According to LDA, NiPt (space group P-6m2) (on the lattice of NiAg) (remark: doubtful) has an average band velocity magnitude at EF of 2.315 10⁵ m/s.

According to rSCAN, Au1 Ir1 (space group No. 221) (remark: doubtful) has an average band velocity magnitude at EF of 4.622 10⁵ m/s.

At the PBEsol level, CoAg3 (space group Pmm2) (-1.5% uniaxial strain along [100]) (remark: doubtful) shows an average band velocity magnitude at EF of 2.713 10⁵ m/s.

At the PBEsol level, Ag1 P2 Ta1 (space group No. 166) (pressure: 10 GPa) shows an average band velocity magnitude at EF of 4.135 10⁵ m/s.

According to PBE, Ba1 Pt1 Sb1 (space group No. 187) (remark: doubtful) has an average band velocity magnitude at EF of 4.357 10⁵ m/s.

At the r2SCAN+rVV10 level, PtTe2 (space group P-3m1) (remark: doubtful) shows an average band velocity magnitude at EF of 5.276 10⁵ m/s.

According to AM05, rock salt AgF (+0.5% (110) biaxial strain) has an average band velocity magnitude at EF of 2.113 10⁵ m/s, a strain energy of -0.028 meV atom⁻¹ and a mean in-plane normal stress in the tension-positive convention of -0.177 GPa.

At the r2SCAN level, Ag1 In1 (space group No. 156) (uniaxial strain ε = -0.8% along [0001]) shows an average band velocity magnitude at EF of 9.939 10⁵ m/s, a strain energy of 0.386 meV atom⁻¹ and a uniaxial normal stress (compression negative) of -0.696 GPa.

According to PBE, CrB-type CaSi (pressure: 8 GPa) (remark: doubtful) has an average band velocity magnitude at EF of 3.420 10⁵ m/s.

At the PBE+D3(BJ) level, 4H-Ag (space group P63/mmc) (started as P63/mmc) (remark: doubtful) shows an average band velocity magnitude at EF of 13.70 10⁵ m/s.

At the AM05 level, ordered Zr₀.₅Hf₀.₅N (space group No. 187) (remark: doubtful) shows an average band velocity magnitude at EF of 4.950 10⁵ m/s.

At the PBEsol level, Co2 Ga1 Re1 (space group No. 225) shows an average band velocity magnitude at EF of 1.726 10⁵ m/s, a spin polarization near the Fermi level of -3.59 %, a C11 of 243.8 GPa, a C12 of 241.4 GPa, a C44 of 135.9 GPa and a highest spin moment of any atom of 1.296 μB.